compound, system, functional, result
Rh(OH)₂Cl···H₂O precursor complex on the gas-phase protolysis pathway to Rh(OH)₃ + HCl, singlet, ωB97X-D3(BJ), H-Cl distance (bond that the reaction forms) 2.66 Å; H-Cl Mayer bond order (bond that the reaction forms) 0.03
NbCl₅···CH₃C(O)OH reactant complex on the gas-phase protonolysis pathway to Nb(CH₃C(O)O)Cl₄ + HCl, singlet, ωB97X-D3(BJ), H-Cl distance (bond that the reaction forms) 2.09 Å; H-Cl Mayer bond order (bond that the reaction forms) 0.14
transition state of the gas-phase protolysis MoCp2Cl2 + N2H4 → Mo(NH2NH)Cp2Cl + HCl, "singlet path, step 2 of 2", ωB97X-D3(BJ), H-Cl distance (bond that the reaction forms) 1.30 Å; H-Cl Mayer bond order (bond that the reaction forms) 0.91
the transition state of the gas-phase protolysis Ti(NH2)2CpCl + NH3 → Ti(NH2)3Cp + HCl, singlet path, ωB97X-D3(BJ), H-Cl distance (forming bond) 1.28 Å; H-Cl Mayer bond order (forming bond) 0.98